We ran r²SCAN+rVV10 on BiBa6Sb2As (space group P21/c) and found that its elastic constant (C44) is 9.2 GPa, its elastic constant (C55) is 3.4 GPa, its elastic constant (C66) is 12.2 GPa, its elastic constant (C15) is -0.7 GPa, its elastic constant (C25) is -2.0 GPa and its elastic constant (C35) is 0.9 GPa.
When Os6Pb4O19 (space group I23) is calculated with r2SCAN meta-GGA, the elastic constant (C11) is 251 GPa, the elastic constant (C12) is 74.9 GPa and the elastic constant (C44) is 34.8 GPa.
When La4AsSeS2 (space group P2/m) is calculated with r²SCAN+rVV10, the elastic constant (C46) is 27.5 GPa.
We ran r2SCAN meta-GGA on CrV3C (space group C2/m) and found that its elastic constant (C44) is 103 GPa, its elastic constant (C55) is 115 GPa, its elastic constant (C66) is 107 GPa, its elastic constant (C15) is 19.2 GPa, its elastic constant (C25) is 2.3 GPa and its elastic constant (C35) is -32.1 GPa.
When Al2GaMgSr (space group Imm2) is calculated with r2SCAN meta-GGA, the elastic constant (C44) is 50.5 GPa, the elastic constant (C55) is 53.6 GPa and the elastic constant (C66) is 41.0 GPa.
When Ca2Rh3Ir3B4 (space group P2/m) is calculated with r2SCAN meta-GGA, the elastic constant (C44) is 120 GPa, the elastic constant (C55) is 121 GPa, the elastic constant (C66) is 112 GPa, the elastic constant (C15) is -0.3 GPa, the elastic constant (C25) is -2.0 GPa and the elastic constant (C35) is -4.4 GPa.
When BiSn6Ba2 (space group P-3m1) is calculated with r2SCAN meta-GGA, the elastic constant (C11) is 53.6 GPa, the elastic constant (C12) is 40.9 GPa, the elastic constant (C13) is 31.2 GPa, the elastic constant (C33) is 63.9 GPa, the elastic constant (C44) is 15.3 GPa and the elastic constant (C14) is 1.8 GPa.
We ran r2SCAN meta-GGA on NbTaSc2Ge2 (space group P-4m2) and found that its elastic constant (C11) is 161 GPa, its elastic constant (C12) is 144 GPa, its elastic constant (C13) is 66.2 GPa, its elastic constant (C33) is 238 GPa, its elastic constant (C44) is 66.4 GPa and its elastic constant (C66) is 121 GPa.
When GaCu2TeS2 (space group Cc) is calculated with r2SCAN meta-GGA, the elastic constant (C11) is 119 GPa, the elastic constant (C12) is 56.0 GPa, the elastic constant (C13) is 46.6 GPa, the elastic constant (C22) is 111 GPa, the elastic constant (C23) is 49.7 GPa and the elastic constant (C33) is 124 GPa.
When MoSr3O6 (space group R-3) is calculated with r2SCAN meta-GGA, the elastic constant (C15) is 7.3 GPa.
When Sr2ZnUO6 (space group P21/c) is calculated with r2SCAN meta-GGA, the elastic constant (C11) is 197 GPa, the elastic constant (C12) is 91.1 GPa, the elastic constant (C13) is 105 GPa, the elastic constant (C22) is 176 GPa, the elastic constant (C23) is 101 GPa and the elastic constant (C33) is 177 GPa.
We ran r2SCAN meta-GGA on Y2Zn (space group Pnma) and found that its elastic constant (C44) is 38.0 GPa, its elastic constant (C55) is 32.6 GPa and its elastic constant (C66) is 45.6 GPa.
We ran r²SCAN+rVV10 on C2H4CuN8O2 (space group P-1) and found that its elastic constant (C24) is -15.7 GPa, its elastic constant (C25) is 8.8 GPa, its elastic constant (C26) is 8.2 GPa, its elastic constant (C34) is -17.6 GPa, its elastic constant (C35) is 16.0 GPa and its elastic constant (C36) is 1.1 GPa.
We ran r²SCAN+rVV10 on ScAuTe2 (space group P-421m) and found that its elastic constant (C11) is 80.8 GPa, its elastic constant (C12) is 44.3 GPa, its elastic constant (C13) is 48.0 GPa, its elastic constant (C33) is 79.4 GPa, its elastic constant (C44) is 30.5 GPa and its elastic constant (C66) is 47.2 GPa.
We ran r²SCAN+U on FeAu3O6 (space group C2/m) and found that its elastic constant (C46) is 19.9 GPa.
When Sc4BS3 (space group Cmmm) is calculated with r2SCAN meta-GGA, the elastic constant (C11) is 196 GPa, the elastic constant (C12) is 45.0 GPa, the elastic constant (C13) is 71.9 GPa, the elastic constant (C22) is 219 GPa, the elastic constant (C23) is 40.3 GPa and the elastic constant (C33) is 206 GPa.
We ran r2SCAN meta-GGA on Mg2Sr6N (space group Fm-3m) and found that its elastic constant (C11) is 28.2 GPa, its elastic constant (C12) is 17.8 GPa and its elastic constant (C44) is 17.9 GPa.
When Rh3Co3W2 (space group Pm) is calculated with r2SCAN meta-GGA, the elastic constant (C11) is 489 GPa, the elastic constant (C12) is 133 GPa, the elastic constant (C13) is 172 GPa, the elastic constant (C22) is 485 GPa, the elastic constant (C23) is 174 GPa and the elastic constant (C33) is 456 GPa.
When RhNaK2F6 (space group Fm-3m) is calculated with r2SCAN meta-GGA, the elastic constant (C11) is 115 GPa, the elastic constant (C12) is 20.6 GPa and the elastic constant (C44) is 19.2 GPa.
We ran r2SCAN meta-GGA on TiTaRh (space group Cmcm) and found that its elastic constant (C11) is 273 GPa, its elastic constant (C12) is 162 GPa, its elastic constant (C13) is 177 GPa, its elastic constant (C22) is 296 GPa, its elastic constant (C23) is 133 GPa and its elastic constant (C33) is 319 GPa.
When Y6Ir5 (space group Immm) is calculated with r2SCAN meta-GGA, the elastic constant (C44) is 39.4 GPa, the elastic constant (C55) is 57.4 GPa and the elastic constant (C66) is 40.9 GPa.
We ran r2SCAN meta-GGA on CsC4O2N2H3S (space group C2/m) and found that its elastic constant (C11) is 15.3 GPa, its elastic constant (C12) is 6.6 GPa, its elastic constant (C13) is 9.3 GPa, its elastic constant (C22) is 75.1 GPa, its elastic constant (C23) is 12.7 GPa and its elastic constant (C33) is 31.3 GPa.
We ran r2SCAN meta-GGA on Ru2TaSc (space group P4/mmm) and found that its elastic constant (C11) is 411 GPa, its elastic constant (C12) is 116 GPa, its elastic constant (C13) is 105 GPa, its elastic constant (C33) is 356 GPa, its elastic constant (C44) is 89.7 GPa and its elastic constant (C66) is 90.7 GPa.
When ZnSrBaO3 (space group Cmcm) is calculated with r2SCAN meta-GGA (remark: elastically unstable), the elastic constant (C11) is 168 GPa, the elastic constant (C12) is 50.5 GPa, the elastic constant (C13) is 35.5 GPa, the elastic constant (C22) is 110 GPa, the elastic constant (C23) is 18.7 GPa and the elastic constant (C33) is 56.3 GPa.